Simulation summary

(100)-oriented Au₄AgSn surface (space group C2/m), 9.6 Å film | r²SCAN | work function 4.8 eV
(010)-oriented Hf₂O surface (space group Pnnm), 8.5 Å film | PBEsol | work function 4.0 eV